Simulation summary

crystal, symmetry, system, method, result
anatase-type ZrO2, I41/amd, "+2% biaxial strain in the (001) plane, other dimensions held", DFT-PBEsol, energy relative to the unstrained structure 14.02 meV atom⁻¹; average in-plane stress (tensile positive) 7.920 GPa
BaPbAl4Te8, "P422, No. 89", "biaxial ε∥ = -3%, (001) plane", DFT-PBE, energy relative to the unstrained structure 9.522 meV atom⁻¹; average in-plane stress (tensile positive) -1.552 GPa
Ga2Al3P3As2, R3m, +0.75% uniaxial strain along [0001], GFN1-xTB (tight binding), energy relative to the unstrained structure 0.429 meV atom⁻¹; longitudinal stress in uniaxial tension (+) or compression (−) 0.828 GPa
InAlN2, "R-3m, No. 166", "biaxial ε∥ = -0.5%, (0001) plane", CHGNet 0.3.0+D3(BJ) (machine-learned potential), energy relative to the unstrained structure 0.601 meV atom⁻¹; average in-plane stress (tensile positive) -1.770 GPa
CoNiSi2, Pmn21, +1% biaxial strain in the (100) plane, GFN1-xTB (tight binding), energy relative to the unstrained structure 1.071 meV atom⁻¹; average in-plane stress (tensile positive) 1.562 GPa
ZrSiC2, P3m1, -1% biaxial strain in the (0001) plane, DFT (LDA), energy relative to the unstrained structure 2.716 meV atom⁻¹; average in-plane stress (tensile positive) -3.452 GPa
Ni3Cu3Sn2, Amm2, +2.4% biaxial strain in the (100) plane, MACE-MPA-0 (machine-learned potential), energy relative to the unstrained structure 8.845 meV atom⁻¹; average in-plane stress (tensile positive) 4.013 GPa
NbVO5, "Pnma, No. 62", "+3.6% equibiaxial strain in (001), other strain components zero", MACE-MPA-0+D3(BJ) (machine-learned potential), energy relative to the unstrained structure 32.77 meV atom⁻¹; average in-plane stress (tensile positive) 8.085 GPa
SnSi2Ge3, "P3m1, No. 156", "uniaxial ε_[0001] = +1%, ε⊥ = 0", GFN1-xTB (tight binding), energy relative to the unstrained structure 0.981 meV atom⁻¹; longitudinal stress in uniaxial tension (+) or compression (−) 1.266 GPa
Cd3HgZn2S6, "Cm, No. 8", "ε_[100] = +1.2%, uniaxial", PET-OMat-S (machine-learned potential), energy relative to the unstrained structure 0.661 meV atom⁻¹; longitudinal stress in uniaxial tension (+) or compression (−) 0.732 GPa
GeSi3, "P2/m, No. 10", "biaxial ε∥ = +2.4%, (001) plane", DFT-PBE, energy relative to the unstrained structure 14.00 meV atom⁻¹; average in-plane stress (tensile positive) 4.248 GPa
Na2Li3F5, "I4/mmm, No. 139", "biaxial ε∥ = +1.5%, (001) plane", PET-MAD-S 1.6 (machine-learned potential), energy relative to the unstrained structure 1.773 meV atom⁻¹; average in-plane stress (tensile positive) 1.823 GPa